[ωB97M-V/SMD//B3LYP-D4] breaking of the germanium–silicon bond of GeH(SiH3)(OH)-SiH3, a cluster mimicking SiGe, by the F⁻ anion with the NH4⁺ cation in water, 3 further explicit waters, etchant at 1 mol/L, its parts already together, direct path with no adduct (remark: this method missed its lab check; the change with temperature is unreliable; rough, as its top isn't a saddle; ωB97M-V's barriers for Ge and SiGe are far above those from measured etch rates): Gibbs free energy of activation ΔG‡ at 80 °C for the greatest climb from the reactants or any previously reached minimum = 145.2 kJ/mol, log10 of the reaction rate per bond in 1/s from the Eyring equation at 80 °C with the preassociated etchant complex at 1 M = -8.6
[ωB97M-V/SMD//B3LYP-D4] aqueous cleavage of the Si-Ge bond of Si(OH)2-Ge on an edge of a ten-atom cage cut from silicon and capped with H, as on a (100) face, with Si elsewhere (a cluster model of SiGe) by HF2⁻, 3 further explicit waters, etchant at 1 mol/L, associative path (remark: this method missed its lab check; the change with temperature is unreliable; ωB97M-V's barriers for Ge and SiGe are far above those from measured etch rates): Gibbs free energy of activation ΔG‡ at 80 °C for the greatest climb from the reactants or any previously reached minimum = 50.1 kJ/mol, log10(k_Eyring/s⁻¹) per bond at 80 °C with 1 mol/L etchant = 5.5
[ωB97M-V/SMD//B3LYP-D4] borosilicate glass Si-O scission by H2F3⁻ (aqueous, cluster model Si(OH)3-OB(OH)2), 3 further explicit waters, etchant at 1 mol/L, associative path (remark: this method missed its lab check; the change with temperature is unreliable): Gibbs free energy of activation ΔG‡ at 80 °C for the greatest climb from the reactants or any previously reached minimum = 45.5 kJ/mol, log10(k_Eyring/s⁻¹) per bond at 80 °C with 1 mol/L etchant = 6.1
[ωB97M-V/SMD//B3LYP-D4] Si–O bond cleavage in the silicon oxynitride cluster model Si(NH2)3-OSiH3 by H2F3⁻ in aqueous solution, 3 further explicit waters, etchant at 1 mol/L, associative path (remark: this method missed its lab check; the change with temperature is unreliable; probably overstates the barrier, as another protonated group would leave first): Gibbs free energy barrier at 80 °C (largest rise from the reactants or any preceding minimum, including off-path minima) = 84.3 kJ/mol, log10(k_Eyring/s⁻¹) per bond at 80 °C with 1 mol/L etchant = 0.4
[ωB97M-V/SMD//B3LYP-D4] Si–C cleavage reaction Si(OSiH3)2(OH)–CH3 + F⁻ + NH4⁺ in water (cluster model of low-k OSG), 3 further explicit waters, etchant at 1 mol/L, its parts already together, direct path with no adduct (remark: this method missed its lab check; the change with temperature is unreliable): Gibbs free energy of activation ΔG‡ at 80 °C for the greatest climb from the reactants or any previously reached minimum = 185.7 kJ/mol, log10 of the reaction rate per bond in 1/s from the Eyring equation at 80 °C with the preassociated etchant complex at 1 M = -14.6
[ωB97M-V/SMD//B3LYP-D4] the aqueous oxidation of the Si-Si bond of SiH(OH)-Si on an edge of a ten-atom cage cut from silicon and capped with H, as on a (100) face (a cluster model of silicon) by H2O2 with HF, 3 further explicit waters, etchant at 1 mol/L, its parts already together, multistep oxidation (remark: this method missed its lab check; the change with temperature is unreliable): Gibbs free energy of activation ΔG‡ at 80 °C for the greatest climb from the reactants or any previously reached minimum = 83.4 kJ/mol, log10 of the reaction rate per bond in 1/s from the Eyring equation at 80 °C with the preassociated etchant complex at 1 M = 0.5
[ωB97M-V/SMD//B3LYP-D4] Si–C bond scission in Si(OH)3-CH3, a molecular model of low-k organosilicate glass, via acidic hydrolysis with H3O⁺ in water, 1 further explicit water, etchant at 1 mol/L, dissociative path (remark: this method missed its lab check; the change with temperature is unreliable; with so few waters the barrier may be far off): Gibbs free energy of activation ΔG‡ at 80 °C for the greatest climb from the reactants or any previously reached minimum = 167.6 kJ/mol, log10(k_Eyring/s⁻¹) per bond at 80 °C with 1 mol/L etchant = -11.9, Gibbs free energy of activation ΔG‡ at 160 °C for the greatest climb from the reactants or any previously reached minimum = 179.6 kJ/mol, log10(k_Eyring/s⁻¹) per bond at 160 °C with 1 mol/L etchant = -8.7
[ωB97M-V/SMD//B3LYP-D4] Si-O bond breaking by H3PO4(aq) in SiO2 modeled as a Si(OH)3-OSi(OH)3 cluster, 1 further explicit water, etchant at 1 mol/L, associative path (remark: this method missed its lab check; the change with temperature is unreliable): Gibbs free energy of activation ΔG‡ at 80 °C for the greatest climb from the reactants or any previously reached minimum = 83.9 kJ/mol, log10(k_Eyring/s⁻¹) per bond at 80 °C with 1 mol/L etchant = 0.5, Gibbs free energy of activation ΔG‡ at 160 °C for the greatest climb from the reactants or any previously reached minimum = 101.3 kJ/mol, log10(k_Eyring/s⁻¹) per bond at 160 °C with 1 mol/L etchant = 0.7
[ωB97M-V/SMD//B3LYP-D4] W-O bond breaking by HF(aq) in WO3 modeled as a WO2(OH)-OWO2OH cluster, no further explicit waters, etchant at 1 mol/L, a path on which the metal first binds the new group (remark: this method missed its lab check; the change with temperature is unreliable; the metal has fewer neighbors than in many solids, so may react far more easily than its film; the metal may hold too few waters; ωB97M-V's barriers on metals are below measured ones; forms with a further bridge, which can be much lower, were left out): Gibbs free energy of activation ΔG‡ at 80 °C for the greatest climb from the reactants or any previously reached minimum = 43.4 kJ/mol, log10(k_Eyring/s⁻¹) per bond at 80 °C with 1 mol/L etchant = 6.5
[ωB97M-V/SMD//B3LYP-D4] the aqueous cleavage of the Si-Si bond of Si(SiH3)2F-SiH3 (a cluster model of silicon) by water (helped by H3PO4), 3 further explicit waters, etchant at 1 mol/L, associative path (remark: this method missed its lab check; the change with temperature is unreliable): Gibbs free energy of activation ΔG‡ at 80 °C for the greatest climb from the reactants or any previously reached minimum = 123.2 kJ/mol, log10(k_Eyring/s⁻¹) per bond at 80 °C with 1 mol/L etchant = -5.4, Gibbs free energy of activation ΔG‡ at 160 °C for the greatest climb from the reactants or any previously reached minimum = 139.3 kJ/mol, log10(k_Eyring/s⁻¹) per bond at 160 °C with 1 mol/L etchant = -3.8
[ωB97M-V/SMD//B3LYP-D4] OH⁻-mediated Sn–O bond scission in the SnO model cluster Sn(OH)-OSnOH in water, 3 further explicit waters, etchant at 1 mol/L, hydrolysis (remark: this method missed its lab check; the change with temperature is unreliable; rough, as its top isn't a saddle; the metal has fewer neighbors than in many solids, so may react far more easily than its film; the metal may hold too few waters; ωB97M-V's barriers on metals are below measured ones; forms with a further bridge, which can be much lower, were left out): Gibbs free energy of activation ΔG‡ at 80 °C for the greatest climb from the reactants or any previously reached minimum = 30.5 kJ/mol, log10(k_Eyring/s⁻¹) per bond at 80 °C with 1 mol/L etchant = 8.4
[ωB97M-V/SMD//B3LYP-D4] Ge-Ge bond oxidation of Ge(GeH3)2(OH)-GeH3 (germanium cluster model) by H2O2 with HF in aqueous solution, 3 further explicit waters, etchant at 1 mol/L, its parts already together, multistep oxidation (remark: this method missed its lab check; the change with temperature is unreliable; ωB97M-V's barriers for Ge and SiGe are far above those from measured etch rates): Gibbs free energy of activation ΔG‡ at 80 °C for the greatest climb from the reactants or any previously reached minimum = 145.8 kJ/mol, log10 of the reaction rate per bond in 1/s from the Eyring equation at 80 °C with the preassociated etchant complex at 1 M = -8.7